The F–Mg complex (F_O–Mg_Si) in alpha-quartz silicon dioxide (P3₂21) (charge 0, spin 1/2, about C1 symmetry, nucleus: O with 1 Si at 1.56 Å and 1 Mg at 1.82 Å, 3.16 Å from the atom with the most spin) was studied in HSE06 (remark: HSE06, which gave the structure, may spread the hole too far), where its ¹⁷O isotropic hyperfine coupling constant equals -1.70 MHz, its A_dip(¹⁷O) (A∥ = A_iso + 2A_dip) equals -5.61 MHz, its e²qQ/h for ¹⁷O equals -2.49 MHz, its η_Q equals 0.56, its atomic spin population (Voronoi partitioning) equals 0.033 electrons and its spin-up minus spin-down p occupation in the atom's PAW sphere equals 0.029 electrons.

Within PBEsol on HSE06 geometries, C on O's site next to a vacancy of O in α-Al2O3 (R-3c) (charge +1, spin 1/2, about C1 symmetry, nucleus: O with 4 Al at 1.87 to 1.98 Å, 2.82 Å from the atom with the most spin) is found to have a ¹⁷O isotropic hyperfine coupling constant of -8.11 MHz, an A_dip(¹⁷O) (A∥ = A_iso + 2A_dip) of -3.24 MHz, an e²qQ/h for ¹⁷O of 1.76 MHz and an atomic spin population (Voronoi partitioning) of 0.019 electrons.

Within DD-PBE0 on HSE06 geometries, Sn on Hf's site next to interstitial H in monoclinic HfO2 (P21/c) (charge 0, spin 1/2, about C1 symmetry, nucleus: O with 1 H at 0.97 Å, 2 Hf at 2.14 to 2.24 Å and 1 Sn at 2.29 Å, 2.29 Å from the atom with the most spin) (remark: this charge is never the stable one) is found to have a ¹⁷O isotropic hyperfine coupling constant of -80.5 MHz, an A_dip(¹⁷O) (A∥ = A_iso + 2A_dip) of -8.74 MHz, an e²qQ/h for ¹⁷O of -6.38 MHz and an atomic spin population (Voronoi partitioning) of 0.062 electrons.